Simulation summary

Formula; Symmetry; Theory; Remark; Energy of mixing from AuHgS and AgHgS in the C2/m structure [meV/atom]
AgAu3Hg4S4; P-1; HSE06; doubtful: it includes the strain energy of another functional's geometry; -0.862